Compound  System  Functional  Remark  Result
amorphous gallium zinc oxide with an atomic Ga:Zn ratio of 1:2  18 O atoms (those within 4 Å of the defect) at an O vacancy with one H 3.9 Å away (charge -1; as H on metal; the missing O was bonded to 1 Ga and 3 Zn; the metals nearest to the vacant site are Zn at 1.5 Å, Zn at 1.6 Å, Zn at 1.8 Å, Zn at 2.0 Å and Zn at 3.3 Å)  DFT (r2SCAN)  not checked against measurements; a learned potential made the glass; metals trap two of the electrons, and in HSE06 such forms are almost never as stable as charge +1; without the cell's charged background, about 0.2 eV higher per unit of positive charge  site-averaged initial-state O 1s CLBE shift relative to the same sites without the defect 0.05 eV
amorphous In-Ga-Zn oxide (In:Ga:Zn = 3:1:1)  16 O atoms (those within 4 Å of the defect) at an O vacancy holding two H (charge 0; as two H on metals; the missing O was bonded to 3 In and 1 Zn; nearest metals In at 2.1 Å, In at 2.1 Å, Zn at 2.3 Å, In at 2.5 Å and Zn at 2.9 Å)  DFT (r2SCAN)  not checked against measurements; a learned potential made the glass  site-averaged initial-state O 1s CLBE shift relative to the same sites without the defect 0.00 eV
amorphous In-Zn oxide (In:Zn = 1:3)  10 non-hydroxyl O atoms (those within 4 Å of the defect) at interstitial H (charge -1; as a hydroxyl; nearest metals In at 2.6 Å, Zn at 2.7 Å, In at 2.7 Å, Zn at 2.9 Å and Zn at 2.9 Å)  DFT (r2SCAN)  not checked against measurements; a learned potential made the glass; it may ionize in a larger cell; metals trap two of the electrons, and in HSE06 such forms are almost never as stable as charge +1; includes a lasting rearrangement of the glass; without the cell's charged background, about 0.2 eV higher per unit of positive charge  site-averaged initial-state O 1s CLBE shift relative to the same sites without the defect -0.04 eV
amorphous In-Ga oxide (In:Ga = 1:5)  13 O atoms (those within 4 Å of the defect) at an O vacancy holding one H (charge -1; as H on metal; the missing O was bonded to 3 Ga; nearest metals Ga at 2.0 Å, Ga at 2.2 Å, Ga at 2.2 Å, Ga at 3.4 Å and In at 3.5 Å)  DFT (r2SCAN)  not checked against measurements; a learned potential made the glass; it may ionize in a larger cell; metals trap two of the electrons, and in HSE06 such forms are almost never as stable as charge +1; without the cell's charged background, about 0.2 eV higher per unit of positive charge  site-averaged initial-state O 1s CLBE shift relative to the same sites without the defect -0.08 eV
amorphous phase of In-Ga-Zn-O with 1:2:1 cation stoichiometry  12 non-hydroxyl O atoms (those within 4 Å of the defect) at interstitial H (charge +1; as a hydroxyl; nearest metals Ga at 2.5 Å, Ga at 2.5 Å, Zn at 2.9 Å, In at 3.0 Å and In at 3.9 Å)  DFT (r2SCAN)  not checked against measurements; a learned potential made the glass; without the cell's charged background, about 0.2 eV higher per unit of positive charge  site-averaged initial-state O 1s CLBE shift relative to the same sites without the defect 0.15 eV
amorphous gallium zinc oxide with an atomic Ga:Zn ratio of 1:5  12 O atoms (those within 4 Å of the defect) at an O vacancy (charge 0; the missing O was bonded to 2 Ga and 1 Zn; nearest metals Ga at 1.6 Å, Ga at 1.8 Å, Zn at 2.5 Å, Zn at 3.0 Å and Zn at 3.4 Å)  DFT (r2SCAN)  not checked against measurements; a learned potential made the glass  site-averaged initial-state O 1s CLBE shift relative to the same sites without the defect 0.03 eV
amorphous In-Zn oxide (In:Zn = 1:2)  10 non-hydroxyl O atoms (those within 4 Å of the defect) at interstitial H (charge +1; as a hydroxyl; nearest metals Zn at 2.3 Å, In at 2.7 Å, Zn at 2.8 Å, In at 2.9 Å and Zn at 3.0 Å)  DFT (r2SCAN)  not checked against measurements; a learned potential made the glass; includes a lasting rearrangement of the glass; without the cell's charged background, about 0.2 eV higher per unit of positive charge  site-averaged initial-state O 1s CLBE shift relative to the same sites without the defect -0.20 eV
amorphous-phase InGaZnO4  11 O atoms (those within 4 Å of the defect) at interstitial H (charge -1; as H on metal; nearest metals Ga at 1.7 Å, Zn at 1.7 Å, Zn at 2.7 Å, Ga at 3.3 Å and Ga at 3.3 Å)  DFT (r2SCAN)  not checked against measurements; a learned potential made the glass; usually not the lowest form at this charge; includes a lasting rearrangement of the glass; without the cell's charged background, about 0.2 eV higher per unit of positive charge  site-averaged initial-state O 1s CLBE shift relative to the same sites without the defect -0.16 eV
amorphous-phase Ga2O3  12 O atoms (those within 4 Å of the defect) at interstitial H (charge -1; as H on metal; nearest metals Ga at 1.6 Å, Ga at 1.8 Å, Ga at 2.8 Å, Ga at 2.9 Å and Ga at 3.0 Å)  DFT (r2SCAN)  not checked against measurements; a learned potential made the glass; usually not the lowest form at this charge; without the cell's charged background, about 0.2 eV higher per unit of positive charge  site-averaged initial-state O 1s CLBE shift relative to the same sites without the defect -0.20 eV
amorphous phase of In-Ga-Zn-O with 2:3:1 cation stoichiometry  12 non-hydroxyl O atoms (those within 4 Å of the defect) at interstitial H (charge +1; as a hydroxyl; nearest metals Zn at 2.3 Å, Zn at 2.4 Å, Ga at 2.4 Å, Ga at 2.5 Å and In at 3.0 Å)  DFT (r2SCAN)  not checked against measurements; a learned potential made the glass; without the cell's charged background, about 0.2 eV higher per unit of positive charge  site-averaged initial-state O 1s CLBE shift relative to the same sites without the defect 0.05 eV
amorphous In-Ga-Zn oxide (In:Ga:Zn = 2:1:2)  10 non-hydroxyl O atoms (those within 4 Å of the defect) at interstitial H (charge -1; as a hydroxyl; nearest metals Zn at 2.4 Å, In at 2.5 Å, Zn at 2.6 Å, Zn at 3.0 Å and In at 3.0 Å)  DFT (r2SCAN)  not checked against measurements; a learned potential made the glass; it may ionize in a larger cell; metals trap two of the electrons, and in HSE06 such forms are almost never as stable as charge +1; includes a lasting rearrangement of the glass; without the cell's charged background, about 0.2 eV higher per unit of positive charge  site-averaged initial-state O 1s CLBE shift relative to the same sites without the defect 0.01 eV
amorphous phase of In-Ga-Zn-O with 1:3:6 cation stoichiometry  84 O atoms, defect-free, quenched sample 8  DFT (r2SCAN)  not checked against measurements; a learned potential made the glass  mean initial-state 1s binding energy of the 14 O atoms bound to 2 Ga and 1 Zn minus that of all O atoms 0.10 eV; mean initial-state 1s binding energy of the 4 O atoms bound to 2 Ga and 2 Zn minus that of all O atoms 0.65 eV; mean initial-state 1s binding energy of the 13 O atoms bound to 1 Ga and 2 Zn minus that of all O atoms -0.20 eV; mean initial-state 1s binding energy of the 12 O atoms bound to 1 Ga and 3 Zn minus that of all O atoms 0.20 eV; average initial-state O 1s binding energy shift of the 6 atoms coordinated by 1 In, 1 Ga and 1 Zn relative to the overall O average -0.23 eV; average initial-state O 1s binding energy shift of the 5 atoms coordinated by 1 In, 1 Ga and 2 Zn relative to the overall O average 0.33 eV
amorphous phase of In-Ga-Zn-O with 1:1:4 cation stoichiometry  11 O atoms (those within 4 Å of the defect) at an O vacancy holding one H (charge -1; as H on metal; the missing O was bonded to 1 In, 1 Ga and 2 Zn; nearest metals Ga at 1.9 Å, Zn at 2.1 Å, In at 2.4 Å, Zn at 2.6 Å and In at 3.3 Å)  DFT (r2SCAN)  not checked against measurements; a learned potential made the glass; it may ionize in a larger cell; metals trap two of the electrons, and in HSE06 such forms are almost never as stable as charge +1; without the cell's charged background, about 0.2 eV higher per unit of positive charge  site-averaged initial-state O 1s CLBE shift relative to the same sites without the defect -0.11 eV
amorphous indium zinc oxide with an atomic In:Zn ratio of 1:5  9 non-hydroxyl O atoms (those within 4 Å of the defect) at interstitial H (charge -1; as a hydroxyl; nearest metals Zn at 2.2 Å, Zn at 2.3 Å, Zn at 2.4 Å, Zn at 2.4 Å and Zn at 2.5 Å)  DFT (r2SCAN)  not checked against measurements; a learned potential made the glass; metals trap two of the electrons, and in HSE06 such forms are almost never as stable as charge +1; includes a lasting rearrangement of the glass; without the cell's charged background, about 0.2 eV higher per unit of positive charge  site-averaged initial-state O 1s CLBE shift relative to the same sites without the defect -0.25 eV
amorphous indium zinc oxide with an atomic In:Zn ratio of 1:1  22 non-hydroxyl O atoms (those within 4 Å of the defect) at an O vacancy holding two H (charge +2; as one H on metal and a hydroxyl; the missing O was bonded to 3 In and 1 Zn; nearest metals Zn at 1.8 Å, In at 2.2 Å, In at 2.3 Å, In at 2.8 Å and In at 3.0 Å)  DFT (r2SCAN)  not checked against measurements; a learned potential made the glass; without the cell's charged background, about 0.2 eV higher per unit of positive charge  site-averaged initial-state O 1s CLBE shift relative to the same sites without the defect 0.13 eV
amorphous In-Ga-Zn oxide (In:Ga:Zn = 1:1:2)  13 O atoms (those within 4 Å of the defect) at an O vacancy holding one H (charge +1; as H on metal; the missing O was bonded to 1 Ga and 2 Zn; nearest metals Ga at 1.9 Å, Zn at 1.9 Å, Zn at 2.5 Å, Ga at 3.3 Å and Zn at 3.4 Å)  DFT (r2SCAN)  not checked against measurements; a learned potential made the glass; without the cell's charged background, about 0.2 eV higher per unit of positive charge  site-averaged initial-state O 1s CLBE shift relative to the same sites without the defect 0.24 eV